Calculated properties

Task: estimate the r2SCAN meta-GGA result for W substituting for Al at the Σ5 (310)[001] symmetric tilt grain boundary in CsCl-type RuAl (most stable site, one solute atom per 0.84 nm²).
Answer: r_min(W–Ru) measured from the solute 2.55 Å, r_min(W–Al) measured from the solute 2.84 Å, net Bader charge of the W solute 0.89 e and Voronoi cell volume of the W solute 13.6 Å³

Task: estimate the r2SCAN meta-GGA result for hcp-Ru STGB (10-11)[1-210] with W solute (most stable site, one solute atom per 0.66 nm²).
Answer: r_min(W–Ru) measured from the solute 2.63 Å, net Bader charge of the W solute 0.89 e and Voronoi cell volume of the W solute 14.3 Å³